Computed values

the reactant complex of the gas-phase protolysis Sc(MeCp)3 + HCOOH → Sc(HCOO)(MeCp)2 + MeCpH (singlet; MeCpH: 1-methylcyclopentadiene) was studied in ωB97X-D3(BJ), where its Sc-C distance (bond that the reaction breaks) equals 2.42 Å, its Sc-C Mayer bond order (bond that the reaction breaks) equals 0.78, its H-O distance (bond that the reaction breaks) equals 1.02 Å, its H-O Mayer bond order (bond that the reaction breaks) equals 0.78, its Sc-O distance (bond that the reaction forms) equals 2.17 Å and its Sc-O Mayer bond order (bond that the reaction forms) equals 0.31.

Within r2SCAN ΔSCF on HSE06 geometries, an In atom (bonded to 5 O at 2.01 to 2.15 Å; 3.8 Å from the defect's centre; 4.8 Å into the amorphous InGaZnO4 from the interface) at interstitial O (charge 0; 3.2 Å into the amorphous InGaZnO4 from the interface) in a stack of amorphous InGaZnO₄ with an amorphous SiO₂ overlayer (remark: atoms' shifts narrowly missed their lab check; one small model of the interface; includes a wider rearrangement of the stack) is found to have a core-level In 3d binding-energy shift (relative to the mean line inside the amorphous InGaZnO4 without the defect) of -0.14 eV.

Within binary-encounter-Bethe (BEB) theory on Hartree-Fock orbitals with an ωB97M-V threshold, gaseous In(acac) (name: (acetylacetonato)indium) (remark: not checked against measurements) is found to have an electron-impact ionization rate coefficient (Maxwellian electrons, kT = 2 eV) of 7.7e-16 m³/s.

the first intermediate in the aqueous cleavage of the Si-O bond of Si(OH)3-OH by acid hydrolysis with H3O⁺ (6 further explicit waters, etchant at 1 mol/L, associative path; at this point: adduct) was studied in ωB97M-V/SMD//B3LYP-D4, where its Si-O Wiberg bond order (bond to the leaving group) equals 0.44, its intrinsic atomic orbital charge on the central Si equals 1.89 e and its intrinsic atomic orbital charge on the leaving O equals -0.72 e.

a (-201) slab in vacuum with 6 cation layers cleaved from bulk θ-Al₂O₃ (space group C2/m) (indexing cell 11.8 × 2.9 × 5.6 Å, surface cell 2×1, HF coverage per face: 2 per 41 Å²) was studied in r2SCAN+rVV10 (remark: not checked against measurements), where its mean bond length in cation layer 1 (counted from the surface, mean of both faces) equals 1.879 Å, its mean bond length in cation layer 2 (counted from the surface, mean of both faces) equals 1.839 Å and its mean bond length in cation layer 3 (counted from the surface, mean of both faces) equals 1.852 Å.

Within RPBE//rev-vdW-DF2, the reaction CH3CH2OH* → CH3CH2O* + H* on Mo(110) precovered with 10.7 O per nm² (1.12 nm² cell) (remark: the layer has a lower arrangement that the search missed; any barrier to entering the layer is left out) is found to have an energy of the transition state relative to the gas-phase reactant of 0.60 eV.

Within LC-ωPBE-D3(BJ)/SMD//B3LYP-D4, the Si-C bond-breaking step in wet etching of low-k OSG (modeled by the Si(OH)₃-CH₃ cluster) by aqueous F⁻ (6 extra explicit H2O, [etchant] = 1 M, associative pathway) (remark: this method missed its lab check) is found to have a Gibbs energy of the reactant complex relative to the separated reactants (25 °C) of 11.0 kJ/mol, a Gibbs energy of the first transition state relative to the separated reactants (Si-F forms, 25 °C) of 54.6 kJ/mol, a Gibbs energy of the intermediate relative to the separated reactants (adduct, 25 °C) of 50.6 kJ/mol, a Gibbs energy of the second transition state relative to the separated reactants (Si-C breaks and H transfer, 25 °C) of 164.1 kJ/mol and a Gibbs energy of the product complex relative to the separated reactants (25 °C) of -71.1 kJ/mol.

The V_N–S_N pair in wurtzite GaN [P6₃mc] (charge +1, spin 1/2, about C1 symmetry, nucleus: Ga with 4 N at 1.94 to 1.95 Å, 3.16 Å from the atom with the most spin) was studied in PBEsol on HSE06 geometries, where its quadrupole coupling eQVzz/h of ⁶⁹Ga equals 5.07 MHz and its net spin on the atom (in its Voronoi cell) equals 0.010 electrons.

Within r2SCAN+rVV10, the reaction Si-O + H2S → Si-SH + H-O of one molecule with one Si-O bond in amorphous Si2N2O (at one 1.64 Å bond picked as typical, with the attacked Si bonded to 1 O and 3 N, and the leaving O to 2 Si at an angle of 133° to the bond) (remark: barely checked against measurements; a learned potential made the glass; other bonds change too; probably about 0.2 eV too low, to judge by coupled cluster on molecules; includes the molecule's move from another atom, where it may react more easily; the attacked bond doesn't fully break) is found to have an activation barrier (from the molecule's lowest state beside the bond) of 2.14 eV.

The band of the twist of CH2 bonded to C and Si (mixed with the rock of CH3 bonded to C; the higher in wavenumber of 2 such; one mode per cell) at the reacting site after the step O-H* + O-Si(nPr)Cl2* → (O)2Si(nPr)Cl* + HCl (earlier: Si(nPr)Cl3 binds at O-H and loses Cl as HCl) on a-SiO₂ surface at a coverage of 4.1 OH/nm² (simulation cell of 1.5 nm²) was studied in r2SCAN+rVV10 (remark: not checked against measurements; one small patch, and a learned potential made the glass; the product may have lower forms), where its infrared intensity (per cell, field normal to the surface) equals 0.0 km/mol.

Within RPBE//rev-vdW-DF2, SiCl₄ adsorbed on the Rh(100) surface (remark: the same calculation in rev-vdW-DF2 missed its lab check) is found to have an adsorption energy (negative if bound) of 0.52 eV and a formation energy (against HCl(g), SiH4(g) and H2(g)) of -2.23 eV.

cation–anion codoped Pca2₁ ZrO₂ (Al on 3.12% of cation sites, H on 1.56% of anion sites) (cell and ions relaxed to zero stress, single Zr₃₁AlO₆₃H SQS cell, single-domain state, 1 along the long axis, 3 along P measured from the fluorite phase) was studied in r²SCAN (remark: not checked against measurements), where its piezoelectric constant d33 equals -2.4 pm/V, its piezoelectric constant d31 equals -4.2 pm/V, its piezoelectric constant d32 equals -2.9 pm/V, its piezoelectric constant d15 equals -4.3 pm/V, its piezoelectric constant d24 equals 8.9 pm/V and its piezoelectric constant d33,f of a clamped film (along c) equals -4.44 pm/V.

Within r2SCAN+rVV10, an uncharged 180° domain wall in an SnS-type monolayer of Sn2STe (Sn and S above, Sn and Te below) (inter-row starting position, two domain walls per 6 cells) (remark: not checked against measurements; the wall may be at a saddle, and functionals differ widely) is found to have a wall energy (negative if stripes are preferred) of 51.08 meV/Å and a peak polar displacement between the walls as a share of the uniform layer's of 0.94.

Within r²SCAN, Zn substituting for Al at the Σ5 (310)[001] symmetric tilt grain boundary in L12 Al3Sc (substituting for Al 1.2 Å from the boundary plane, one solute atom per 1.06 nm²) (remark: not checked against measurements) is found to have a segregation energy from a substitutional site in bulk Al3Sc (negative if bound) of -0.08 eV.

The Ag_Al defect in 2H-AlN (q = +1, S = 3/2, without phonon–carrier scattering, orientational average) was studied in r2SCAN + T-matrix and Boltzmann transport (remark: this method missed its lab check on dopants that give free carriers; the defect's scattering is probably a little low; leaves out scattering by the defect's spin or reorientation), where its lattice thermal conductivity at 300 K (1e17 defects/cm³) equals 342 W/(m K), its lattice thermal conductivity at 300 K (1e18 defects/cm³) equals 324 W/(m K), its lattice thermal conductivity at 300 K (1e19 defects/cm³) equals 258 W/(m K), its lattice thermal conductivity at 300 K (1e20 defects/cm³) equals 121 W/(m K) and its lattice thermal conductivity at 300 K (1e21 defects/cm³) equals 34.3 W/(m K).

one scandium atom incorporated at the ruthenium lattice site 0.2 Å below the ruthenium/silicon-terminated (110) surface of RuSi with the CsCl-type structure was studied in r2SCAN+rVV10 on rescaled rev-vdW-DF2 geometries (remark: the same calculation in rev-vdW-DF2 missed its lab check on pure metals), where its substitution energy (Sc taken from solid Sc, Ru returned to solid Ru) equals -0.86 eV and its segregation energy (from the like site 4.2 Å deep, negative if this site is favored) equals -2.53 eV.

An ordered monolayer of the phosphonic acid C6H7O3P (R-PO(OH)2 → RPO3H* + ½ H2, R = phenyl) on clean copper (110) surface (3.19 molecules per square nanometre, with 2 in the computational cell) was studied in r2SCAN+rVV10 on rev-vdW-DF2 geometries (remark: not checked against measurements), where its work function of the uncoated surface equals 4.55 eV.

Within PBEsol on HSE06 geometries, the Sr_La–Hf_La pair in A-La₂O₃ (charge +1, spin 1/2, about C1 symmetry, nucleus: La with 7 O at 2.34 to 2.80 Å, 2.8 Å from the atom with the most spin) (remark: a lower, rearranged state exists; the isotropic part lacks core polarization) is found to have an isotropic ¹³⁹La hyperfine coupling a of -17.6 MHz and an axial ¹³⁹La hyperfine coupling b (A∥ = a + 2b) of -1.16 MHz.

Within HSE06, S on C's site in C [Fd-3m] (charge +1, spin 1/2, about C3v symmetry, nucleus: C with 3 C at 1.52 to 1.54 Å and 1 S at 1.69 Å, 1.69 Å from the atom with the most spin, mean of 3 alike) is found to have an isotropic ¹³C hyperfine coupling a of 54.7 MHz, an axial ¹³C hyperfine coupling b (A∥ = a + 2b) of 5.24 MHz, a net spin on the atom (in its Voronoi cell) of 0.053 electrons, a net s spin on the atom (in its PAW sphere) of 0.007 electrons and a net p spin on the atom (in its PAW sphere) of 0.019 electrons.

Within HSE06, the Zn_Y defect in bixbyite Y₂O₃ (Y site in a shell of 6 O, mean radius 2.28 Å, charge states 0 and -1 with net moments of 1 μB and 0 μB respectively) (remark: the same atoms are lower as another defect) is found to have a mass-weighted displacement ΔQ between the charge states (0/-1) of 2.68 amu^½ Å and a largest displacement of an atom between the charge states (0/-1) of 0.15 Å.

Ag randomly substituted for Ta in cubic Ta [Im-3m] (concentration of 12.0 per 100 host sites) was studied in LDA on PBEsol geometries, where its density of states at the Fermi level equals 0.98 states/(eV atom).

the aqueous cleavage of the Si-H bond of SiH(GeH3)(OH)-H (a cluster model of SiGe) by OH⁻ (3 further explicit waters, etchant at 1 mol/L, associative path) was studied in r2SCAN-D4/SMD//B3LYP-D4 (remark: this method missed its lab check; the change with temperature is unreliable), where its log10 of the Eyring rate per bond in s⁻¹ (80 °C, 1 mol/L of etchant) equals 4.5.

Within r2SCAN+rVV10, F-adsorbed Ag(100) (θ = 6.0 F/nm², initially adsorbate-free surface) (cell area 1.33 nm²) is found to have a number of broken back bonds in the cell of 0.

Within r²SCAN, cubic BeTe [F-43m] (shear plane (111), shear direction [11-2], remaining stresses zero) (remark: this method missed its lab check; another distortion may set in much earlier) is found to have a ratio of the ideal strength to the shear modulus of 0.197.